Formula & Space group & Functional & Lowest optical phonon at the zone centre (negative if imaginary) [cm⁻¹] \\
\hline
Ga$_{4}$AlN$_{4}$As & I$\bar{4}$m2, #119 & HSE06 hybrid DFT & 78.00 \\
PbV$_{2}$O$_{6}$ (lead metavanadate) & P$\bar{3}$1m, #162 & DFT (PBEsol) & -311.9 \\